DFT results

- SnGe3Si2N8 (No. 160), Al dopant on a Si site (Al_Si) (6-fold site), 1 of 4 replaced: DFT-HSE06 (remark: doubtful) net spin magnetic moment per cell 0.997 Bohr magnetons
- Sn2GeSi3N8 (No. 6), neutral Si monovacancy (V_Si) (site 2 of 3), 28-atom supercell: DFT-PBE (remark: doubtful: the moment doesn't fit the electron count, so bands are partly filled on this k-mesh) net spin magnetic moment per cell 1.83 Bohr magnetons, maximum atom-resolved spin moment 0.531 Bohr magnetons
- zinc-blende ZnS (F-43m), In substituting for Zn, 1 in 16: DFT-PBEsol net spin magnetic moment per cell 0.923 Bohr magnetons, maximum atom-resolved spin moment 0.228 Bohr magnetons
- InGa2Al2As5 (No. 8), neutral Ga monovacancy (V_Ga) (site 2 of 2), 30-atom supercell: DFT-PBEsol (remark: doubtful: the moment doesn't fit the electron count, so bands are partly filled on this k-mesh) net spin magnetic moment per cell 0.556 Bohr magnetons, maximum atom-resolved spin moment 0.057 Bohr magnetons
- molybdenite (MoS2) (No. 194), neutral Mo monovacancy (V_Mo), 24-atom supercell: vdW-DF-cx (remark: doubtful: the moment doesn't fit the electron count, so bands are partly filled on this k-mesh) net spin magnetic moment per cell 1.872 Bohr magnetons, maximum atom-resolved spin moment 0.257 Bohr magnetons
- Zr3N4 (Fd-3m), Al substituting for Zr (4-fold site), 16.7% Al: DFT-PBE (remark: doubtful) net spin magnetic moment per cell 0.960 Bohr magnetons
- Y2ScAlN4 (No. 10), neutral Y monovacancy (V_Y) (site 1 of 2), 32-atom supercell: DFT-PBE (remark: doubtful: the moment doesn't fit the electron count, so bands are partly filled on this k-mesh) net spin magnetic moment per cell 0.633 Bohr magnetons, maximum atom-resolved spin moment 0.095 Bohr magnetons
- Pb2ZrTiO6 (P4mm), Bi substituting for Ti, 1 in 4: DFT-PBEsol net spin magnetic moment per cell 1 Bohr magnetons, maximum atom-resolved spin moment 0.278 Bohr magnetons
- SiGe5N8 (No. 6), C dopant on a N site (C_N) (site 1 of 8), 1 of 16 replaced: r2SCAN+rVV10 net spin magnetic moment per cell 1 Bohr magnetons, maximum atom-resolved spin moment 0.411 Bohr magnetons
- LaGd3O6 (No. 6), neutral O monovacancy (V_O) (site 3 of 6), 30-atom supercell: DFT-PBE net spin magnetic moment per cell 63 Bohr magnetons, maximum atom-resolved spin moment 6.769 Bohr magnetons
- Sb4Se3Te3, As dopant on a Se site (As_Se) (6-fold site) in a sheet, 1 of 6 replaced: DFT-PBEsol (remark: doubtful) net spin magnetic moment per cell 0.203 Bohr magnetons, maximum atom-resolved spin moment 0.016 Bohr magnetons
- cubic BaSnO3, neutral Sn monovacancy (V_Sn), 40-atom supercell: PBE+D3(BJ) (remark: doubtful: the moment doesn't fit the electron count, so bands are partly filled on this k-mesh) net spin magnetic moment per cell 3.333 Bohr magnetons, maximum atom-resolved spin moment 0.331 Bohr magnetons